Simulation summary

Compound	Symmetry	Case	Theory	Remark	Result
Ge2SeS3	Cm	-	r²SCAN+rVV10	-	frequency of the highest phonon mode 441 cm-1; highest LO phonon frequency at Γ 441 cm-1; ⟨ωph⟩ 214 cm-1; ΘD from the first moment of the phonon DOS 411 K; maximum phonon gap 21 cm-1; zero-point energy 39.9 meV per atom
CuInSiS4	I-4	-	r2SCAN	-	elastic constant C16 -1.5 GPa
monoclinic HfF4	-	-	r2SCAN	-	vibrational free energy at 50 K 55 meV per atom; vibrational free energy at 100 K 53 meV per atom; vibrational free energy at 200 K 43 meV per atom; vibrational free energy at 298 K 24 meV per atom; vibrational free energy at 600 K -71 meV per atom; vibrational free energy at 1000 K -255 meV per atom
RuTmGe	Pnma, orthorhombic	-	r2SCAN	-	ρa(300 K) 140 micro-ohm cm; 300 K resistivity in the b direction 45 micro-ohm cm; ρc(300 K) 70 micro-ohm cm
RuSrBa2O6	I4/m, tetragonal	-	r2SCAN	-	Ba-projected mean phonon frequency 81 cm-1; Sr-projected mean phonon frequency 168 cm-1; Ru-projected mean phonon frequency 263 cm-1; O-projected mean phonon frequency 350 cm-1
MnSe2O5	Pbcn, orthorhombic	-	r²SCAN+U	-	u_rms(Mn) along a at 298 K 0.103 angstrom; r.m.s. amplitude of vibration of manganese parallel to the b axis at 298 K 0.092 angstrom; rms displacement of Mn along c at 298 K 0.092 angstrom; u_rms(Se) along a at 298 K 0.088 angstrom; r.m.s. amplitude of vibration of selenium parallel to the b axis at 298 K 0.093 angstrom; rms displacement of Se along c at 298 K 0.106 angstrom
Sc2CaTe4	P2/m, monoclinic	-	HSE06 + spin-orbit coupling	-	undoped Seebeck coefficient at 300 K 198 uV/K; undoped Seebeck coefficient at 600 K 67 uV/K; undoped Seebeck coefficient at 900 K 22 uV/K
CaSr8P6	R-3, rhombohedral	-	r²SCAN + spin-orbit coupling	The undoped crystal's own electrons and holes change the coefficient by 10 μV/K or more up to 10¹⁸ per cm³ at 900 K, and the second set's often at heavier doping and lower temperature too. Those values hang on the gap, and on giving electrons and holes the same relaxation time. r2SCAN usually makes a gap too narrow. HSE06 gives these bands a gap of 1.23 eV	relaxation-time-normalized electrical conductivity of the undoped crystal parallel to the a axis at 600 K 0.00050 ×10¹⁸ per Ω m s; relaxation-time-normalized electrical conductivity of the undoped crystal parallel to the a axis at 900 K 0.018 ×10¹⁸ per Ω m s; intrinsic σ/τ along c at 600 K 0.0012 ×10¹⁸ per Ω m s; intrinsic σ/τ along c at 900 K 0.038 ×10¹⁸ per Ω m s
NbSr2N3	C2/c, monoclinic	holes	r²SCAN + spin-orbit coupling	-	Seebeck coefficient S at T = 300 K and doping concentration 1e+18 cm⁻³ 643 uV/K; Seebeck coefficient S at T = 300 K and doping concentration 1e+19 cm⁻³ 446 uV/K; Seebeck coefficient S at T = 300 K and doping concentration 1e+20 cm⁻³ 258 uV/K; Seebeck coefficient S at T = 300 K and doping concentration 1e+21 cm⁻³ 102 uV/K
LaBa3S4	P2/c, monoclinic	temperature: 300 K	r²SCAN+rVV10	metallic, and in good metals electrons carry most of the heat; the lattice part leaves out scattering by electrons, so may be too high	phononic part of the thermal conductivity 8.0 W/(m K); lattice thermal conductivity κl in the absence of isotopic disorder 8.1 W/(m K); lattice thermal conductivity of a polycrystal with 100 nm grains 4.1 W/(m K); lattice thermal diffusivity 6.1 mm²/s; isochoric heat capacity Cv 1.31 MJ/(m³ K); heat-capacity-weighted relative anharmonic linewidth (% of phonon frequency) 1.2
SnInAgSe4	I-4, tetragonal	-	r²SCAN and r²SCAN+rVV10	-	optical dielectric constant 7.87; vibrational part of the static dielectric constant 3.06; index of refraction (n) 2.80; n_max − n_min 0.017; below-gap reflectance 0.225; electronic polarizability volume 32.3 Å³ per formula unit
chalcopyrite BeSiN2	I-42d, tetragonal	-	r2SCAN	signs depend on the cell's orientation	second-order nonlinear coefficient d14 1.55 pm/V